{"formula": "bare α-Al2O3(0001)", "case": "surface Al atom (bonded to 3 O, and to F of the adsorbate; 0.3 Å above the adsorbate-free surface's top heavy atom; one of 2 alike) beside the adsorbed product of the step MoF6 → MoF5* + F*, coverage 0.73 per nm²", "xc": "HSE06 ΔSCF on r2SCAN+rVV10 geometries", "remark": "its lab check passed, but had no case like this; the product may have lower forms", "E_B(Al 2p3/2) − E_B(substrate Al 2p3/2) [eV]": 0.55}